Calculated properties

We ran DFT (r2SCAN) on intermetallic RhPt (C2/m) and found that its spectral reflectance R(λ) at 450 nm is 76 %, its spectral reflectance R(λ) at 550 nm is 81 %, its spectral reflectance R(λ) at 633 nm is 81 % and its spectral reflectance R(λ) at 650 nm is 81 %.
When intermetallic CaLaInGa (F-43m) is calculated with DFT (r2SCAN), the spectral reflectance R(λ) at 450 nm is 67 %, the spectral reflectance R(λ) at 550 nm is 69 %, the spectral reflectance R(λ) at 633 nm is 62 % and the spectral reflectance R(λ) at 650 nm is 60 %.